DFT results

At the r2SCAN with HSE06 band edges level, Mn on Sn's site in La2SnS5 in Pbam (in the growth that favours it most) (remark: further charges may be stable) shows a defect formation enthalpy with the Fermi energy at midgap of 0.94 eV.
According to r2SCAN with HSE06 band edges, B on C's site in Al6C3N2 in R-3m (site 3a at 0 0 0, in the growth that favours it most) (remark: Its formation energy is below zero at every Fermi level, so either the crystal takes up this defect in bulk, or a competing phase that would limit it isn't listed) has a defect formation enthalpy with the Fermi energy at midgap of -0.33 eV.
At the r2SCAN+rVV10 with HSE06 band edges level, interstitial H in Ba2OSe in Pmn21 (in the growth that favours it most) shows a defect formation enthalpy with the Fermi energy at midgap of 0.39 eV.
At the r2SCAN with HSE06 band edges level, Mn on Cu's site in AgCuAl2S4 in I-42m (in the growth that favours it most) shows a defect formation enthalpy with the Fermi energy at midgap of 0.61 eV.
According to r2SCAN with HSE06 band edges, K on the Ba site (K<sub>Ba</sub>) in Sr<sub>2</sub>BaO<sub>3</sub> in Immm (in the growth that favours it most) has a defect formation enthalpy with the Fermi energy at midgap of -0.75 eV.
According to r2SCAN with HSE06 band edges, an O-site vacancy (V<sub>O</sub>) in Nb<sub>7</sub>TaLi<sub>8</sub>O<sub>24</sub> in R3 (site 9b at 0.02 0.67 0.22, in the growth that favours it most) (remark: further charges may be stable) has a defect formation enthalpy with the Fermi energy at midgap of -0.71 eV.
According to r2SCAN with HSE06 band edges, a native vanadium interstitial in VTa<sub>9</sub>O<sub>25</sub> in I-4 (in the growth that favours it most) (remark: further charges may be stable) has a defect formation enthalpy with the Fermi energy at midgap of -1.07 eV.
At the r2SCAN with HSE06 band edges level, S on the F site (S<sub>F</sub>) in TiSr<sub>2</sub>O<sub>3</sub>F<sub>2</sub> in P4/nmm (site 2c at 0.25 0.25 0.56, in the growth that favours it most) (remark: further charges may be stable) shows a defect formation enthalpy with the Fermi energy at midgap of 0.60 eV.